First-principles data

With r2SCAN+rVV10//rev-vdW-DF2, we obtain for the reaction MoO(CH3)Cl2* → MoOCl2* + CH3* on Mo(110) (remark: the same calculation in rev-vdW-DF2 missed its lab check; a bond is so stretched that an adsorbate may be little more than its pieces; the barrier may be far too high, as the path may not begin at the reactant's lowest pose; further bonds break past the saddle) an intrinsic activation energy of the surface step, from the adsorbed reactant of 0.28 eV.
Calculations on the reaction Ru(EtCp)(dmpd)* → Ru(EtCp)* + dmpd* on Ru(10-15) (dmpd: 2,4-dimethylpentadienyl) with r2SCAN+rVV10//rev-vdW-DF2 (remark: the same calculation in rev-vdW-DF2 missed its lab check; the barrier may be far too high, as the path may not begin at the reactant's lowest pose) yield an intrinsic activation energy of the surface step, from the adsorbed reactant of 0.57 eV and an ETS − E(gas-phase reactant) of -4.13 eV.